Simulation summary

[scalar-relativistic r²SCAN] an isolated pair of neutral Sb and Au atoms, lowest electronic state found, spin-unrestricted: net number of unpaired spins (1.5 Å apart) = 2, net number of unpaired spins (1.6 Å apart) = 2, net number of unpaired spins (1.8 Å apart) = 2, net number of unpaired spins (2 Å apart) = 2, net number of unpaired spins (2.2 Å apart) = 2, net number of unpaired spins (2.4 Å apart) = 2